| formula | space group | case | theory | remark | ΔE_f [eV] |
|---|---|---|---|---|---|
| Au7In6Sb2 | P-3m1, no. 164 | neutral vacant Au site (VAu) (site 2 of 4), 45-atom cell, chemical potentials of the pure elements | hybrid DFT (HSE06) | doubtful: it includes the strain energy of another functional's geometry | 0.45 |
| ordered AlP0.25As0.25Sb0.5 | Amm2, no. 38 | neutral vacant As site (VAs), 48-atom cell, chemical potentials of the pure elements | MS-PBEl | doubtful: it includes the strain energy of another functional's geometry | 3.54 |